{"formula": "BaGaAlSeS3", "sg": "Aem2, No. 39", "xc": "PET-OMAD-S+D3(BJ) (machine-learned potential)", "speed of sound (shear waves, polycrystal) [km/s]": 2.172, "Debye temperature from elastic constants [K]": 248.1}
{"formula": "Sr6LiMgIn4", "sg": "C2/m, No. 12", "xc": "MACE-MPA-0 (machine-learned potential)", "speed of sound (shear waves, polycrystal) [km/s]": 2.042, "Debye temperature from elastic constants [K]": 205.9}
{"formula": "Al3Sb2As", "sg": "Cmcm", "xc": "MACE-MPA-0 (machine-learned potential)", "speed of sound (shear waves, polycrystal) [km/s]": 1.981, "Debye temperature from elastic constants [K]": 237.5}
{"formula": "SnPbGe3Si", "sg": "Cm, No. 8", "xc": "SevenNet-l3i5 (machine-learned potential)", "speed of sound (shear waves, polycrystal) [km/s]": 1.796, "Debye temperature from elastic constants [K]": 198.4}
{"formula": "ordered Ca3Sn0.5Si0.5O", "sg": "Fm-3m, No. 225", "xc": "SevenNet-l3i5 (machine-learned potential)", "speed of sound (shear waves, polycrystal) [km/s]": 3.341, "Debye temperature from elastic constants [K]": 394.9}
{"formula": "Yb3AgHg2Ge3", "sg": "Amm2, No. 38", "xc": "DFT-r2SCAN", "speed of sound (shear waves, polycrystal) [km/s]": 1.914, "Debye temperature from elastic constants [K]": 227.4}
{"formula": "Fr2NiH3F", "sg": "Fmm2, No. 42", "xc": "PET-MAD-S 1.6 (machine-learned potential)", "speed of sound (shear waves, polycrystal) [km/s]": 0.855, "Debye temperature from elastic constants [K]": 98.01}
{"formula": "TiMn2Ga5", "sg": "I4/mmm, No. 139", "xc": "DFT-PBEsol", "speed of sound (shear waves, polycrystal) [km/s]": 3.228, "Debye temperature from elastic constants [K]": 443.7}
{"formula": "Hf4Zr2CO2", "sg": "C2/m, No. 12", "xc": "SevenNet-0 (machine-learned potential)", "speed of sound (shear waves, polycrystal) [km/s]": 1.885, "Debye temperature from elastic constants [K]": 251.8}
{"formula": "FeCo2Ni5", "sg": "Cmmm, No. 65", "xc": "MEAM (force field)", "speed of sound (shear waves, polycrystal) [km/s]": 3.188, "Debye temperature from elastic constants [K]": 475.1}
{"formula": "Ca3MnGa3Ge2", "sg": "P-62m, No. 189", "xc": "DFT-PBEsol", "speed of sound (shear waves, polycrystal) [km/s]": 3.046, "Debye temperature from elastic constants [K]": 370.6}
{"formula": "ordered Cs0.5K0.5MgSb0.25As0.75", "sg": "I4mm, No. 107", "xc": "PET-MAD-S 1.6 (machine-learned potential)", "speed of sound (shear waves, polycrystal) [km/s]": 2.064, "Debye temperature from elastic constants [K]": 216.8}
{"formula": "Y2Sc4AlIn3N10", "sg": "C2", "xc": "SevenNet-0 (machine-learned potential)", "speed of sound (shear waves, polycrystal) [km/s]": 3.738, "Debye temperature from elastic constants [K]": 537.4}
{"formula": "ordered NiSi0.875Ge0.125", "sg": "R3, No. 146", "xc": "PET-OMat-S (machine-learned potential)", "speed of sound (shear waves, polycrystal) [km/s]": 2.414, "Debye temperature from elastic constants [K]": 358.7}
{"formula": "TaNb3Co8Al4", "sg": "Pm-3m", "xc": "MACE-MPA-0 (machine-learned potential)", "speed of sound (shear waves, polycrystal) [km/s]": 2.822, "Debye temperature from elastic constants [K]": 402.7}
{"formula": "CaVCrB6", "sg": "Imm2, No. 44", "xc": "DFT-r2SCAN", "speed of sound (shear waves, polycrystal) [km/s]": 6.500, "Debye temperature from elastic constants [K]": 1011}
{"formula": "Ir2Ag3PtNi2Al8", "sg": "Amm2", "xc": "PET-OMat-S (machine-learned potential)", "speed of sound (shear waves, polycrystal) [km/s]": 2.241, "Debye temperature from elastic constants [K]": 309.0}
{"formula": "NbV3Cu8", "sg": "C2/m", "xc": "PET-OMat-S (machine-learned potential)", "speed of sound (shear waves, polycrystal) [km/s]": 2.460, "Debye temperature from elastic constants [K]": 353.4}
{"formula": "Ba3SrIr8Cu2Sb6", "sg": "Fmm2", "xc": "PET-OMat-S (machine-learned potential)", "speed of sound (shear waves, polycrystal) [km/s]": 1.843, "Debye temperature from elastic constants [K]": 219.6}
{"formula": "LuScMn2Ru2Si4", "sg": "C222, No. 21", "xc": "PET-OMat-S (machine-learned potential)", "speed of sound (shear waves, polycrystal) [km/s]": 3.161, "Debye temperature from elastic constants [K]": 420.1}
{"formula": "Ti3NiAgAl", "sg": "I4/mmm, No. 139", "xc": "MACE-MPA-0 (machine-learned potential)", "speed of sound (shear waves, polycrystal) [km/s]": 2.621, "Debye temperature from elastic constants [K]": 351.5}
{"formula": "Cu4Al2InBS8", "sg": "C2, No. 5", "xc": "PET-OMAD-S (machine-learned potential)", "speed of sound (shear waves, polycrystal) [km/s]": 2.885, "Debye temperature from elastic constants [K]": 370.6}
{"formula": "MnFeSi", "sg": "P-62m, No. 189", "xc": "DFT-PBEsol", "speed of sound (shear waves, polycrystal) [km/s]": 3.510, "Debye temperature from elastic constants [K]": 518.6}
{"formula": "ordered Sr0.5Ca2.5Zn2Ga", "sg": "P3m1, No. 156", "xc": "MACE-MPA-0 (machine-learned potential)", "speed of sound (shear waves, polycrystal) [km/s]": 2.451, "Debye temperature from elastic constants [K]": 272.6}